DFT results

crystal	space group	theory	enthalpy of formation [eV/atom]
YMg2Pt2	Cmc21	r²SCAN	-0.91
RbAu2As	Cmcm	r²SCAN+rVV10	-0.34
TiRuRhSb	I-4m2	r²SCAN	-0.60
In2Se5	I4/m	r²SCAN+rVV10	-0.44
Y2TiGaN	P4/mmm	r²SCAN	-1.08
CsRbIrF6	P312	r²SCAN	-2.37
Rb2PaI5Br	I4mm	r²SCAN+rVV10	-1.50
C10H10O7	P-1	r²SCAN+rVV10	-0.59
Cs2PdI2Cl2	Pmm2	r²SCAN+rVV10	-1.40
NiCuAu2	Cmmm	r²SCAN	0.03
Ca3Pd7As4	C2/m	r²SCAN	-0.82
Mn3IrSi	P213	r²SCAN	-0.48